Ni12VSb3 in No. 123 was studied in DFT (LDA), where its density of states within about 0.4 eV of the Fermi energy equals 0.878 states/eV per atom.
Substitutional In on the Pd site (InPd) in Al5Pd in No. 140 (1 of 8 replaced) was studied in DFT-PBEsol, where its density of states within about 0.4 eV of the Fermi energy equals 0.270 states/eV per atom.
Ga2MnSrGe in No. 10 was studied in DFT-r2SCAN, where its density of states within about 0.4 eV of the Fermi energy equals 0.407 states/eV per atom, its spin polarization near EF equals 18.42 % and its largest local magnetic moment (spin contribution) equals 2.257 μB.
Within DFT-HSE06, a neutral vacant Ta site (VTa) in PdTa3 in No. 223 (cell size N_atoms = 32) is found to have a density of states within about 0.4 eV of the Fermi energy of 0.602 states/eV per atom.
AlY2LaC in No. 10 was studied in DFT-HSE06, where its density of states within about 0.4 eV of the Fermi energy equals 0.309 states/eV per atom.
Within optB88-vdW, β-MoGe2 in I4/mmm is found to have a density of states within about 0.4 eV of the Fermi energy of 0.286 states/eV per atom.
Hf2Ti2GeSi7 in C2 was studied in vdW-DF3-opt2, where its density of states within about 0.4 eV of the Fermi energy equals 0.340 states/eV per atom.
Substitutional Na on the Hf site (NaHf) in Nb2HfC2 in No. 12 (1 of 7 replaced) was studied in DFT-HSE06, where its density of states within about 0.4 eV of the Fermi energy equals 0.319 states/eV per atom.